Task: estimate the SCAN result for Ta3NbO10 (space group P1) (+1.5% uniaxial strain along [100]).
Answer: calculated Eg (direct) 3.492 eV

Task: estimate the GW (G₀W₀@r2SCAN) result for C18H10S4 (space group P-1) (at 6 GPa).
Answer: calculated Eg (direct) 1.472 eV

Q: What does PBEsol give for ZnMg4SeTe4 (space group Imm2)?
A: The calculated Eg (direct) is 1.732 eV.

Q: What does HSE06 give for cadmium sulfide (space group R3m) (+1.5% uniaxial strain along [1-100])?
A: The calculated Eg (direct) is 2.164 eV, the strain energy per atom is 0.695 meV per atom and the σ (uniaxial, tension positive) is 0.801 GPa.
Experiment gives unstrained CdS (wurtzite, P63mc) a band gap of 2.42 eV (at Γ).

Q: What does HSE06 give for RbKSc2As2O (space group I4mm)?
A: The calculated Eg (direct) is 0.866 eV.

Q: What does DSH+SOC give for antifluorite Rb2O (space group Fm-3m) (at 2 GPa)?
A: The calculated Eg (direct) is 5.345 eV.

Task: estimate the HSE06 result for Mg2V2O7 (space group P-1) (+3% biaxial strain in the (001) plane, other dimensions held).
Answer: calculated Eg (direct) 4.633 eV, hole effective mass mh* harmonically averaged over directions 3.193 m0, strain energy per atom 12.91 meV per atom and mean biaxial stress (tension positive) 5.053 GPa

Q: What does PBEsol give for monoclinic AgCNS (-1% biaxial strain in the (100) plane) (remark: doubtful: it relaxed to a cell whose proportions differ from the given one's by over 8%)?
A: The calculated Eg (direct) is 2.503 eV.